Calculated properties

When orthorhombic Yb-Pd-Ga compound YbPdGa in Pnma is calculated with r²SCAN, the magnitude of e²qQ/h at the Ga site is 21.0 MHz and the highest Ga NQR frequency is 11.1 MHz.
We ran r²SCAN on tetragonal Ba-Mg-Rh-Ga compound BaMgRhGa₂ in P4/mmm and found that its magnitude of e²qQ/h at the Mg site is 20.4 MHz, its highest Mg NQR frequency is 6.11 MHz, its principal component of the electric field gradient at the rhodium site is 1.50 ×10²¹ V/m², its EFG asymmetry parameter η at the Rh site is 0.00, its principal component of the electric field gradient at the gallium site is -18.1 ×10²¹ V/m² and its EFG asymmetry parameter η at the Ga site is 0.39.